Simulation summary

Within DFT (PBE), TaAsO [P21/c] is found to have a mass density of 9.545 g/cm3, a mean nearest-neighbour (NN) spacing of 2.222 angstrom, an a-axis lattice constant of 6.113 angstrom, a lattice constant b of 5.721 angstrom, a c of 5.489 angstrom and a conventional unit cell angle β of 99.70 degrees. hafnium vanadium carbide (HfVC) [Pnma, orthorhombic] was studied in DFT (PBE), where its mass density equals 9.503 g/cm3, its mean nearest-neighbour (NN) spacing equals 2.113 angstrom, its a-axis lattice constant equals 10.80 angstrom, its lattice constant b equals 3.107 angstrom, its c equals 5.029 angstrom and its ⟨dNN⟩ (V site, 3-fold coordination) equals 2.034 angstrom. Within r2SCAN meta-GGA, lithium monosilicide [Immm, orthorhombic] is found to have a mass density of 1.514 g/cm3, a mean nearest-neighbour (NN) spacing of 2.389 angstrom, an a-axis lattice constant of 4.249 angstrom, a lattice constant b of 5.518 angstrom, a c of 6.552 angstrom and an average distance from the Si site to the atoms in its nearest-neighbour shell of 2.189 angstrom. When LiSi (I41/a) is measured, the density is 1.852 g/cm³. MnFe2Ge [Fm-3m] was studied in DFT (PBE) (remark: not the ground state), where its mass density equals 8.628 g/cm3, its mean nearest-neighbour (NN) spacing equals 2.464 angstrom, its a-axis lattice constant equals 5.690 angstrom and its ⟨dNN⟩ (Fe site, 8-fold coordination) equals 2.464 angstrom.